DFT results

[HISS] F on O's site in amorphous Ga-Zn oxide (Ga:Zn = 1:2), at an O site originally bonded to Ga at 1.92 Å, Zn at 1.96 Å, Zn at 1.99 Å, Zn at 2.09 Å, Fermi level at the conduction band minimum, against ½F2 and ½O2 (remark: a learned potential made the glass; not checked against measurements; one site in one model; includes a lasting rearrangement of the glass): formation energy at charge +1 = -0.62 eV
[HISS] interstitial O₂ molecule in a-InGaZnO of composition In:Ga:Zn = 1:4:1, vs. gas-phase O₂, Fermi level set to the CB edge, site by a void, relaxed structure for q = 0: triplet O₂, zero metal coordination on each O (remark: a learned potential made the glass; not checked against measurements, and a related check on crystals missed; without dispersion; one site in one model): formation energy at charge 0 = 1.14 eV, formation energy at charge -1 = -0.27 eV, formation energy at charge -2 = -1.12 eV
[r²SCAN+rVV10//rev-vdW-DF2] adsorbed CH₂C on Al/Sc-terminated Al₃Sc(111) (remark: the same calculation in rev-vdW-DF2 missed its lab check): energy of formation from CH₄(g) and H₂(g) = 2.60 eV
[optB88-vdW//rev-vdW-DF2] CN adsorbed on Co/Si-terminated CoSi(100) (remark: the same calculation in rev-vdW-DF2 missed its lab check): E_f [CH₄(g)/NH₃(g)/H₂(g) reference] = 2.19 eV
[hybrid DFT (HSE06)] H_O (one H on an O site) in amorphous In-Ga-Zn oxide with In:Ga:Zn = 1:3:6, average for 8 sites, each surrounded by 1 Ga and 3 Zn, Fermi energy at the conduction band edge, chemical potentials set by ½O₂ and ½H₂ (remark: a learned potential made the glass; not checked against measurements): formation energy at charge +1 = 3.37 eV
[optB88-vdW//rev-vdW-DF2] Si-terminated HfSi(210) (lattice constants b < c < a) with adsorbed SiCl₂I (remark: the same calculation in rev-vdW-DF2 missed its lab check): formation energy with HCl(g), SiH₄(g), HI(g) and H₂(g) as reference species = -4.56 eV
[RPBE//rev-vdW-DF2] Al(N(CH3)2)(dmap) adsorbed on Al/Ni-terminated NiAl(110), dmap: 1-dimethylamino-2-propoxide (remark: the same calculation in rev-vdW-DF2 missed its lab check): ΔE_form, energy zero set by solid Al and CH₄, H₂O, NH₃ and H₂ gases = 6.02 eV
[RPBE//rev-vdW-DF2] Ti(cyclo[CCHCHCHCHCH])(C6H6) adsorbed on N/Ti-terminated TiN(100) (remark: the same calculation in rev-vdW-DF2 missed its lab check): E_form (ref. Ti(s), CH₄(g), H₂(g)) = 15.24 eV
[optB88-vdW//rev-vdW-DF2] MoH2(cyclo[C(CHCH3)CHCHCHCH])(EtCp) adsorbed on Mo(110) (remark: the same calculation in rev-vdW-DF2 missed its lab check): E_form (ref. Mo(s), CH₄(g), H₂(g)) = 9.36 eV
[rev-vdW-DF2] CF₃C(O)CC(CF₃)O/Rh(111) (remark: this method missed its lab check): formation energy with H₂O(g), CH₄(g), HF(g) and H₂(g) as reference species = 9.01 eV
[HSE06 (relaxed in HSE06)] H interstitial in amorphous In-Ga-Zn-O (In:Ga:Zn = 5:1:3), mean over sites, EF = E_CBM, vs. ½H₂ (remark: a learned potential made the glass; not checked against measurements): formation energy at charge +1 = -1.00 eV, formation energy E_f of the -1 charge state (-1 state restricted to the hydride) = 1.37 eV
[DFT (r2SCAN)] oxygen interstitial in a-In₂O₃, at a site where it rests at charge 0 as a peroxide ion, with O bonded to In at 2.18 Å, In at 2.49 Å, In at 2.54 Å, and O bonded to In at 2.11 Å, In at 2.36 Å, In at 2.45 Å, Fermi level at the conduction band minimum, against ½O2 (remark: a learned potential made the glass; not checked against measurements, and a related check on crystals missed; one site in one model): formation energy at charge 0 = 0.99 eV, formation energy at charge -2 = -0.69 eV